When an O atom (neighbours Zn at 1.92 Å (which has 4 O), Zn at 2.08 Å (4 O), In at 2.14 Å (5 O), In at 2.15 Å (5 O); 3.33 Å from the defect) at an O vacancy (charge +2; the missing O was bonded to 3 In and 1 Zn; nearest metals Zn at 2.1 Å, In at 2.2 Å, In at 2.8 Å, In at 2.9 Å and Ga at 3.1 Å) in amorphous indium gallium zinc oxide with an atomic ratio of In:Ga:Zn = 2:1:1 (spectral broadening 1 eV, measured ZnO peak used as the energy calibration standard) is calculated with LAK with a full core hole on r²SCAN geometries (remark: not checked against measurements; a learned potential made the glass; includes a lasting rearrangement of the glass), the peak cross-section of the O K-edge absorption (1st of 4 peaks) is 0.84 Mb, the peak cross-section of the O K-edge absorption (2nd of 4 peaks) is 0.74 Mb, the peak cross-section of the O K-edge absorption (3rd of 4 peaks) is 0.67 Mb and the peak cross-section of the O K-edge absorption (4th of 4 peaks) is 0.38 Mb.
We ran ωB97X-D3(BJ) on gaseous RhClF5 and found that its dipole moment is 4.45 D.
When an O atom (bonded to 3 In and 1 Zn at 1.98 to 2.47 Å) in amorphous In-Zn oxide (In:Zn = 2:1) (defect-free, quenched sample 2) is calculated with HSE06 on r²SCAN geometries (remark: such values missed their lab check; a learned potential made the glass), the quadrupole coupling C_Q of ¹⁷O is 1.19 MHz.
When the gas-phase reaction e + MnI$_3$ → MnI$_2$ + I⁺ + 2e is calculated with B2GP-PLYP-D3(BJ)//ωB97X-D3(BJ) (remark: not checked against measurements; includes a large, rough spin-orbit shift), the thermochemical threshold energy at 0 K is 11.08 eV.
We ran PBE0-D3(BJ) on gaseous [CdF2]2 and found that its shortest Cd-F distance (centre to ligand) is 1.944 Å, its longest Cd-F distance (centre to ligand) is 2.126 Å, its intrinsic atomic orbital charge on the central Cd is 1.57 e, its Bader charge on the central Cd is 1.43 e and its distance between the two central atoms is 3.333 Å.
We ran PBEsol on r²SCAN+rVV10 geometries on the Sr$_2$TiO$_4$ member of the Ruddlesden-Popper homologous series ((001) film at -3% biaxial strain, space group Cmce, the ideal Ruddlesden-Popper cell's axes a ≤ b) (remark: this method missed its lab check) and found that its optical permittivity along a is 5.23, its optical permittivity along b is 5.23 and its optical permittivity along c is 4.76.
We ran r²SCAN+rVV10 on the reaction O-H* + HfCp2Me2 → O-Hf(C5H5)2Me* + CH4 (HfCp2Me2 = bis(cyclopentadienyl)dimethylhafnium) on SiOCH model surface of methylated a-SiO$_2$ (2.8 Si-CH$_3$/nm², 1.4 OH/nm²) (1.45 nm² supercell) (remark: one patch of a glass that a learned potential made; the slab may have a lower form) and found that its length of the new Hf-O bond in the product is 1.97 Å.
When Cd interstitial in carbon-doped oxide (SiCOH) with CH3:Si = 2:3 (in charge state 0, mean value across supercells) is calculated with DFT (r2SCAN) (remark: the glass is a bond-switching model), the Bader charge of Cd (at the transition state of migration) is 0.10 e, the net spin moment (at the transition state of migration) is 0 μB, the distance from Cd to its nearest atom (at the transition state of migration) is 2.69 Å and the strain energy of the glass (at the transition state of migration) is 0.33 eV.
When the reaction [C5H7O2]* + HfCl4 → Cl* + [C5H7O2]HfCl3* at a full inhibitor layer of acetylacetone (enol) (bound by Hacac → C5H7O2* + ½ H2; 2.7 per nm²), less one molecule per cell, on clean (0001) surface of cobalt (lateral cell area 1.47 nm², under 10 Pa of gas) is calculated with transition-state theory on rev-vdW-DF2//r²SCAN+rVV10 (remark: not checked against measurements; a higher saddle may lie on the way; from a constrained structure, not a true saddle; the product can fall back, so it assumes a further step that takes 1 s; with estimated vibrations), the log10 of the net rate per site in s⁻¹, ignoring competing reactions (150 °C) is -1.2, the log10 of the net rate per site in s⁻¹, ignoring competing reactions (250 °C) is -0.8 and the log10 of the net rate per site in s⁻¹, ignoring competing reactions (350 °C) is -0.5.
When layered hexagonal (held flat) GaN with Zn on 16.7% of the cation sites and Hf on 16.7% of the cation sites (stress-free, one quasi-random Ga32Zn8Hf8N48 cell) is calculated with DFT-PBEsol (remark: not checked against measurements), the lattice constant a is 3.394 Å and the lattice constant c is 4.684 Å.
We ran PBEsol on HSE06 geometries on interstitial H next to interstitial N in wurtzite AlN (space group P63mc) (charge -1, spin 1/2, about Cs symmetry, nucleus: N with 1 H at 1.01 Å and 3 Al at 1.78 to 1.95 Å, part of the defect, 2.0 Å from the atom with the most spin) (remark: this charge is never the stable one) and found that its isotropic ¹⁴N hyperfine coupling a is 101 MHz, its axial ¹⁴N hyperfine coupling b (A∥ = a + 2b) is 8.93 MHz, its quadrupole coupling eQVzz/h of ¹⁴N is 3.46 MHz and its net spin on the atom (in its Voronoi cell) is 0.178 electrons.
We ran DFT (r2SCAN) on O-doped GaN (P63mc, 2.78% of N sites substituted, 1.2×10²¹ cm⁻³) (neutral dopants in a periodic supercell, undoped r2SCAN lattice parameters, without SOC) (remark: not checked against measurements) and found that its band velocity relative to the undoped band's (corrected for the array's band folding, at the Fermi surface) is 0.99, its spectral weight kept by the unfolded band (at the Fermi surface) is 87 %, its share of the band on O (at the Fermi surface) is 4.0 % and its share of the band on the replaced atom before doping (at the Fermi surface) is 1.8 %.
When an isolated Be⁰–V⁰ atom pair (lowest-energy state found, with respect to the isolated atoms) is calculated with scalar-relativistic LDA (remark: not checked against measurements), the interaction energy (0.7 Å apart) is 83.63 eV, the interaction energy (0.8 Å apart) is 48.59 eV, the interaction energy (0.9 Å apart) is 28.11 eV, the interaction energy (1 Å apart) is 16.54 eV, the interaction energy (1.1 Å apart) is 10.14 eV and the interaction energy (1.2 Å apart) is 6.670 eV.
We ran HSE06-D3(BJ)//r²SCAN+rVV10 on the reaction SnCl2(g) → SnCl2* (addition to dangling bonds; the Sn atom bridges the two sites) at neighbouring atoms of two dimers in one row (bare Si and bare Si) on clean Si(001)-2×1 (2.36 nm² cell) (remark: its k-points omit Γ, so the gap may be too wide) and found that its theoretical gap of the thin slab with its surface states (before the step) is 0.94 eV, its highest occupied level of the slab (before the step, relative to vacuum) is -5.50 eV and its lowest unoccupied level of the slab (before the step, relative to vacuum) is -4.56 eV.
When the gas-phase reaction HfCpCl3 → HfCpCl2 + Cl is calculated with ωB97M(2)//PBE0-D3(BJ) (remark: not checked against measurements), the reaction enthalpy at 298 K is 489.0 kJ/mol.
When a Zn atom (bonded to 4 O; 3.12 Å from the defect) at an O vacancy (charge +2; the missing O was bonded to 1 In, 1 Ga and 1 Zn; nearest metals Ga at 1.7 Å, Zn at 2.4 Å, In at 2.9 Å, Zn at 3.1 Å and In at 3.6 Å) in amorphous InGaZnO4 (cooled at 270 K/ps) is calculated with DFT (r2SCAN) (remark: not checked against measurements; a learned potential made the glass; the structure isn't a minimum in HSE06; without the cell's charged background, about 0.2 eV higher per unit of positive charge; with the core hole its sign may differ), the initial-state Zn 1s binding-energy shift (relative to its element's mean in the defect-free film) is -0.11 eV and the initial-state Zn 1s binding-energy shift (relative to the same atom without the defect) is -0.37 eV.